r2SCAN shifted to the HSE06 gap predicts that wurtzite cadmium(II) oxide (P6₃mc) has a refractive index at 589 nm (E ⊥ c) of 2.11 and a refractive index at 589 nm for light polarized along c of 2.23. In experiments on CdO (NaCl type, Fm-3m), the refractive index is 2.49 (average over various wavelengths). In experiments on CdO (phase not stated), the refractive index is 2.49 (lithium light).

r2SCAN predicts that Mn₂PtGa (P4/mmm) has a dNN(Mn–Ga) of 2.74 Å and a dNN(Mn–Pt) of 2.74 Å.

r2SCAN shifted to the HSE06 gap gives Rb₂BaCu₂H₆ (C2/m) an index of refraction at 46° to the a-axis for a wavelength of 589 nm of 1.98, a nb(589 nm) of 2.04 and a 589 nm refractive index for polarization 23° off the c-axis of 2.06.

r2SCAN+U+rVV10 gives Rb₃Mo₂Cl₉ (P6₃/mmc) a magnetic moment of 0.0 Bohr magnetons per atom.

r2SCAN gives MoMn₂GeN (P4/mbm) a bulk elastic modulus of 148 GPa.

HSE06 gives ordered Ba₀.₈Ca₀.₂F₂ (I4/m) a calculated band gap of 8.7 eV.

r2SCAN predicts that BaPt₂Si₄ (I4/mmm) has a mean atoms-in-molecules (AIM) basin volume for Ba of 26.6 Å3, a mean atoms-in-molecules (AIM) basin volume for Pt of 28.6 Å3 and a mean atoms-in-molecules (AIM) basin volume for Si of 16.4 Å3.

r2SCAN+U shifted to the HSE06 gap predicts that LaCeBr₅ (P2₁/m) has a RI (long-wavelength limit) of 2.25, a clamped-ion dielectric permittivity ε(∞) of 5.05, a real refractive index (589 nm) of 1.96, a long-wavelength birefringence of 0.368, a birefringence value (Δn) at λ = 589 nm of 1.279 and an absorption threshold for vertical transitions at α = 1 μm⁻¹ of 1.35 eV.